compound; symmetry; method; result
AgCu7F12; R-3; r²SCAN+U; "Ag 4d PDOS at EF (states/eV/Ag atom) 0.017; Cu 3d PDOS at EF (states/eV/Cu atom) 1.24; F 2p PDOS at EF (states/eV/F atom) 0.13"
Zr3Pd2; P4/mbm; DFT (r2SCAN); "Zr 4d PDOS at EF (states/eV/Zr atom) 1.09; Pd 4d PDOS at EF (states/eV/Pd atom) 0.17"
MnRh6Zn; P4/mmm; DFT (r2SCAN); "Mn 3d PDOS at EF (states/eV/Mn atom) 0.53; Rh 4d PDOS at EF (states/eV/Rh atom) 1.14; Zn 3d PDOS at EF (states/eV/Zn atom) 0.026"
Cu4In2TiV; P4/mmm; DFT (r2SCAN); "Ti 3d PDOS at EF (states/eV/Ti atom) 1.27; V 3d PDOS at EF (states/eV/V atom) 1.39; Cu 3d PDOS at EF (states/eV/Cu atom) 0.072; In 5s PDOS at EF (states/eV/In atom) 0.017; In 5p PDOS at EF (states/eV/In atom) 0.12"